Computed values

Within LAK with a full core hole on r²SCAN geometries, an O atom (neighbours Ga at 1.88 Å (which has 4 O), Ga at 1.92 Å (3 O), Zn at 1.98 Å (4 O), Zn at 2.19 Å (4 O); 2.12 Å from the defect) at an O vacancy (charge 0; the missing O was bonded to 1 In, 1 Ga and 1 Zn; nearest metals Ga at 1.5 Å, Zn at 1.8 Å, In at 1.8 Å, In at 3.4 Å and Zn at 3.4 Å) in melt-quenched amorphous InGaZnO4 (quench rate 3 K/ps) (1 eV broadening, energy scale calibrated to ZnO's measured peak) (remark: such values missed their lab check; a learned potential made the glass) is found to have an O K-edge absorption onset at a cross section of 0.25 Mb of 532.19 eV, an E_centroid (O K-edge XAS, 528–548 eV) of 538.48 eV, an O K-edge XANES peak energy (peak 1 of 2) of 537.5 eV and an energy position of oxygen K-edge XANES peak 2 of 2 of 540.2 eV.